## Ga5Al3As8 (space group P3m1), Si-on-Ga substitution (Si_Ga) (site 5 of 5), 1 in 15
PBE results
remark: doubtful
substitution energy: 1.2 eV

## zinc-blende AlP (space group F-43m), Se substituting for P, 1 in 27
PET-MAD-S 1.6 (machine-learned potential) results
substitution energy: -0.4 eV